DFT results

Compound & Space group & Case & Functional & Remark & Result \\
\hline
Cs4SeSO6 & P3m1 & - & r²SCAN & doubtful & directionally averaged hole effective mass (harmonic mean) 3.744 m0 \\
TeSe$_{2}$ & C2, No. 5 & two-dimensional structure, number of layers: 5 & HISS & doubtful & directionally averaged hole effective mass (harmonic mean) 0.447 m0 \\
Zn$_{2}$WMoN$_{4}$ & P-6m2, No. 187 & - & r²SCAN & - & directionally averaged hole effective mass (harmonic mean) 0.733 m0 \\
ordered Bi$_{2}$S$_{2.5}$Se$_{0.5}$ & C2/m, No. 12 & - & PBEsol & doubtful & directionally averaged hole effective mass (harmonic mean) 0.792 m0 \\
LaBiO$_{3}$ & P2$_{1}$/c, No. 14 & - & PBEsol & doubtful & directionally averaged hole effective mass (harmonic mean) 2.235 m0 \\
Cs2AlGaC4O12 & P-1 & - & OFR2 & doubtful & directionally averaged hole effective mass (harmonic mean) 5.052 m0 \\
Au2Cu2Al3InTe8 & C2 & - & PBEsol & - & directionally averaged hole effective mass (harmonic mean) 0.134 m0; ΔE$_{mix}$ vs. I-4 AuCuIn$_{2}$Te$_{4}$ and I-4 AuCuAl$_{2}$Te$_{4}$ 5.402 meV/atom \\
Ba$_{2}$PbCaSe$_{3}$S & P1, No. 1 & - & HSE06 & - & directionally averaged hole effective mass (harmonic mean) 0.581 m0 \\
ordered Ba$_{0.75}$Sr$_{0.25}$O$_{2}$ & Immm, No. 71 & - & SOGGA & - & directionally averaged hole effective mass (harmonic mean) 2.776 m0 \\
Hg₄Mg₆SSeTe₈ & Pm, No. 6 & - & r²SCAN & - & directionally averaged hole effective mass (harmonic mean) 0.232 m0; ΔE$_{mix}$ vs. R3m Mg$_{3}$Hg$_{2}$STe$_{4}$ and R3m Mg$_{3}$Hg$_{2}$SeTe$_{4}$ -0.885 meV/atom \\
SrIn$_{2}$I$_{4}$ & C2/m, No. 12 & - & r2SCAN+D4 & - & directionally averaged hole effective mass (harmonic mean) 1.075 m0 \\
MgZn$_{4}$Se$_{4}$Te & Imm2, No. 44 & - & r²SCAN & - & directionally averaged hole effective mass (harmonic mean) 0.364 m0 \\